Calculated properties

Task: estimate the DFT (r2SCAN) result for TiCo7 (P-6m2) (-1.5% biaxial strain in the (0001) plane) (remark: doubtful).
Answer: average DOS within approximately ±0.2 eV of the Fermi level 0.916 states/eV per atom, spin polarization near the Fermi level -69.59 %, highest spin moment of any atom 1.845 μB, E_strained − E_unstrained 7.025 meV per atom and mean biaxial stress (tension positive) -6.600 GPa

Q: What does optB88-vdW give for Nb4FeCu3 (P4/mmm, No. 123)?
A: The average DOS within approximately ±0.2 eV of the Fermi level is 1.050 states/eV per atom.

Task: estimate the r2SCAN-L result for RhPt3 (Pm-3m, No. 221) (+2.4% equibiaxial strain in (001)).
Answer: average DOS within approximately ±0.2 eV of the Fermi level 1.909 states/eV per atom, average band velocity magnitude at EF 3.132 10⁵ m/s, E_strained − E_unstrained 12.54 meV per atom and mean biaxial stress (tension positive) 5.218 GPa

Q: What does LAK give for HfTaGe (P4/nmm) (at 5 GPa)?
A: The average DOS within approximately ±0.2 eV of the Fermi level is 0.314 states/eV per atom.

Task: estimate the HSEsol result for YIrGe2 (Cmcm, No. 63).
Answer: average DOS within approximately ±0.2 eV of the Fermi level 0.335 states/eV per atom

Task: estimate the DFT (r2SCAN) result for Li2Al (Cmcm, No. 63).
Answer: average DOS within approximately ±0.2 eV of the Fermi level 0.327 states/eV per atom

Q: What does optB88-vdW give for PtBi2SnO6 (R3, No. 146)?
A: The average DOS within approximately ±0.2 eV of the Fermi level is 0.466 states/eV per atom.

Q: What does r2SCAN+rVV10 give for Ag3In2Sn3 (R-3m, No. 166)?
A: The average DOS within approximately ±0.2 eV of the Fermi level is 0.319 states/eV per atom.